First-principles data

copper nickel iridium sulfide (CuNiIrS₄) (Imma) by DFT-r2SCAN => volume 16.3 A^3/atom
intermetallic La₁₂Ni₆Bi (Im3̄) by DFT-r2SCAN => volume 28.6 A^3/atom
zirconium aluminum germanide (Zr₂AlGe) (P2₁/m) by DFT-r2SCAN => density of states at the Fermi energy 0.44 per eV per atom
sodium molybdenum fluoride (NaMoF₆) (C2/m) by r2SCAN+U => Bader volume averaged over Na sites 8.2 Å³, Bader volume averaged over Mo sites 8.9 Å³, Bader volume averaged over F sites 17.0 Å³